Simulation summary

[DFT (PBEsol)] AlB2P2As (11-20) (No. 156), 10.0 Å thick: specific surface energy = 0.72 J/m²